Simulation summary

| formula | space group | system | method | remark | result |
|---|---|---|---|---|---|
| Cs6Li6Fe6AsS11 | No. 1 | - | PBEsol | - | maximum local spin moment 3.145 μ_B |
| CsCo3O6 | No. 12 | (100) face, 9.4 Å film | r2SCAN | - | maximum local spin moment 0.647 μ_B |
| VOF | No. 92 | (001) face, 4.6 Å film | r2SCAN | - | maximum local spin moment 1.644 μ_B |
| ScIrCoSn | No. 216 | (110) face, 4.4 Å film | PBEsol | - | maximum local spin moment 0.000 μ_B |
| ferroelectric LiNbO3 | - | Si atom occupying a Li lattice site (Si_Li), 25% Si | r2SCAN | doubtful | maximum local spin moment 0.735 μ_B |
| ScCo | No. 221 | - | LDA | - | maximum local spin moment 0.000 μ_B |
| Li2MoOF5 | No. 8 | neutral antisite Mo on the Li sublattice (Mo_Li), 27-atom cell | CAM-B3LYP | doubtful: differences from other cells or methods may come from unequal k-meshes, smearings or other settings | maximum local spin moment 1.773 μ_B |
| Cu2Co2Cl6IBr | P1 | - | HSE06 | - | maximum local spin moment 2.608 μ_B |
| Mn2AlSi | No. 139 | (100) face, 3.7 Å film | AM05 | - | maximum local spin moment 3.040 μ_B |
| Mn2GeO4 | - | (010)-oriented film, about 14 Å thick, with Zn for the outermost Mn | HSE06 | - | maximum local spin moment 4.332 μ_B |
| K5CoSeO2 | No. 123 | - | GAM | - | maximum local spin moment 1.916 μ_B |
| Lu2SiO5 | P21/c | Hf substituting for Lu (site 2 of 2), 1 in 8 | r2SCAN | doubtful: differences from other cells or methods may come from unequal k-meshes, smearings or other settings | maximum local spin moment 0.267 μ_B |
| SrCoSeO6 | P312 | (11-20) surface, 4.9 Å film | HISS | - | maximum local spin moment 1.862 μ_B |
| Ca2MnI6 | No. 148 | two-dimensional crystal, 2 layers | rVV10 | - | maximum local spin moment 4.537 μ_B |
| Tl2ReCl6 | No. 225 | (111) face, 5.6 Å film | PBEsol+SOC | not the ground state | maximum local spin moment 2.164 μ_B; maximum absolute local orbital moment 0.080 μ_B |
| sigma-Ni2P2O7 | - | (010) face, 9.8 Å film | HISS | not the ground state | maximum local spin moment 1.801 μ_B |